First-principles data

transition-state theory on optB88-vdW//r²SCAN+rVV10 run on bare Cu(111), bis(cyclopentadienyl)dimethylhafnium adsorbed on a full inhibitor layer of 3-hexyne (bound by hexyne → C6H9* + ½ H2; 2.7 per nm²), less one molecule per cell,, 1.48 nm² cell, gas at 10 Pa (remark: not checked against measurements; with estimated vibrations) finished: log10 of the equilibrium fractional coverage by the intact molecule at 250 °C, ignoring reactions = -3.6
transition-state theory on r²SCAN+rVV10 run on clean TiN(100), bis(ethylcyclopentadienyl)ruthenium adsorbed on a full inhibitor layer of 2,2,6,6-tetramethyl-3,5-heptanedione (enol) (bound by Hthd → C11H19O2* + ½ H2; 1.7 per nm²), 1.78 nm² cell, gas at 10 Pa (remark: not checked against measurements; its electronic state is in doubt; with estimated vibrations) finished: log10 of the equilibrium fractional coverage by the intact molecule at 250 °C, ignoring reactions = -8.3
transition-state theory on rev-vdW-DF2//r²SCAN+rVV10 run on amorphous HfO2 with 6.7 OH per nm², HfCl4 adsorbed on a full inhibitor layer of butyl(dimethylamino)dimethylsilane (bound by SiMe2(nBu)(NMe2) + H* → SiC6H15* + C2H7N; 2.5 per nm²), 1.19 nm² cell, gas at 10 Pa (remark: not checked against measurements; one patch of a glass that a learned potential made; with estimated vibrations) finished: log10 of the equilibrium fractional coverage by the intact molecule at 250 °C, ignoring reactions = -9.0
transition-state theory on r²SCAN+rVV10 run on clean (110) surface of tungsten, pentakis(dimethylamido)tantalum adsorbed on a full inhibitor layer of aniline (bound by aniline → C6H6N* + ½ H2; 2.7 per nm²), less one molecule per cell,, 1.48 nm² cell, gas at 10 Pa (remark: not checked against measurements; with estimated vibrations) finished: log10 of the equilibrium fractional coverage by the intact molecule at 250 °C, ignoring reactions = -5.8
transition-state theory on r²SCAN+rVV10 run on amorphous SiO2 with 4.1 OH per nm², bis(ethylcyclopentadienyl)ruthenium adsorbed on a full inhibitor layer of benzoic acid (bound by PhCOOH + OH* → C7H5O2* + H2O; 3.4 per nm²), less one molecule per cell,, 1.45 nm² cell, gas at 10 Pa (remark: not checked against measurements; one patch of a glass that a learned potential made; the slab has a lower form; with estimated vibrations) finished: log10 of the equilibrium fractional coverage by the intact molecule at 250 °C, ignoring reactions = -3.2
transition-state theory on r²SCAN+rVV10 run on clean (0001) surface of ruthenium, HfCl4 adsorbed on a full inhibitor layer of 1-hexene (bound by BuCHCH2 → C6H11* + ½ H2; 4.4 per nm²), 1.57 nm² cell, gas at 10 Pa (remark: not checked against measurements; with estimated vibrations) finished: log10 of the equilibrium fractional coverage by the intact molecule at 250 °C, ignoring reactions = -8.6